r2SCAN+rVV10 gives orthorhombic Pd2TaTiSi2 (space group Amm2) a calculated band gap of 0.00 eV.
HSE12 gives triclinic AgTeO (space group P1) (ε_biax = -1% in the (001) plane) a calculated band gap of 1.47 eV.
B3PW91 gives orthorhombic CaMgO2 (space group Pmmn) a calculated band gap of 6.25 eV.
HISS predicts that Hf2Nb2CN2 (space group Imm2) has a calculated band gap of 0.00 eV.
revPBE0 gives tetragonal GeSi3 (space group P-4m2) a calculated band gap of 1.60 eV.
LAK gives rhombohedral In3B2As4Sb (space group R3m) a calculated band gap of 0.00 eV.
DFT-LDA predicts that hexagonal RuHfC (space group P-62m) has a calculated band gap of 0.00 eV.
HSE06 hybrid DFT predicts that rhombohedral Sn2RbCsO3 (space group R-3m) (at p = 3 GPa) has a calculated band gap of 1.48 eV.
optB88-vdW gives B2 RhY (space group Pm-3m) a calculated band gap of 0.00 eV.
DFT (PBEsol) predicts that Al3NAs2 (space group I-4m2) (+3% biaxial strain in the (001) plane) has a calculated band gap of 0.70 eV.
r2SCAN meta-GGA predicts that cubic KBH4 (space group F-43m) has a calculated band gap of 6.55 eV.
HSE12s gives tetragonal Co3AsTe4 (space group I-42m) a calculated band gap of 0.00 eV.
r2SCAN meta-GGA predicts that YTiIr2 (space group P4/mmm) has a calculated band gap of 0.00 eV.
HSE06 hybrid DFT predicts that Hf4GaPb (space group I422) (on the lattice of Hf4AlPb) has a calculated band gap of 0.00 eV.
DFT-LDA gives orthorhombic RhYC2 (space group Amm2) a calculated band gap of 0.00 eV.
HSE06 hybrid DFT predicts that orthorhombic Pb2PtCaO6 (space group Cmmm) (uniaxial [100] strain of +4.5%, laterally clamped) has a calculated band gap of 0.00 eV.
r2SCANh predicts that Al8As7Sb (space group P-4m2) has a calculated band gap of 1.87 eV.
HSE06 hybrid DFT gives monoclinic Zn3HgTe4 (space group Cm) a calculated band gap of 1.42 eV.
AM05 gives orthorhombic Ta2AsP (space group Pmc21) (at the lattice parameters of Mo2AsP) a calculated band gap of 0.00 eV.
HSE06 hybrid DFT predicts that trigonal Ga3Cu2 (space group P-3m1) (at the lattice parameters of Cu2Al3) has a calculated band gap of 0.00 eV.
r2SCAN0 predicts that tetragonal SnZnCu2S4 (space group I-42m) (under uniaxial strain of +1.5% in the [100] direction) has a calculated band gap of 1.98 eV.
SCAN0 predicts that orthorhombic Y2GeO5 (space group Cmc21) (+2% biaxial strain parallel to (001), zero out-of-plane strain) has a calculated band gap of 4.84 eV.
DD-RSH-CAM predicts that monoclinic WSeTe (space group Pm) has a calculated band gap of 1.44 eV.
PBEsol+DMFT gives orthorhombic Ta2WNbSi4 (space group Pmm2) a calculated band gap of 0.00 eV.